crystal  symmetry  case  method  remark  isotropic ²⁹Si hyperfine coupling a [MHz]  axial ²⁹Si hyperfine coupling b (A∥ = a + 2b) [MHz]
4H-SiC  P63mc  P on C's site next to P on Si's site, 4H polytype, charge +1, spin 1/2, on the hexagonal site of C and the quasi-cubic site of Si, about Cs symmetry, nucleus: Si with 4 C at 1.88 to 1.89 Å, 2.77 Å from the atom with the most spin, mean of 2 alike  PBEsol on HSE06 geometries  this charge is never the stable one; the isotropic part lacks core polarization  -14.6  -1.21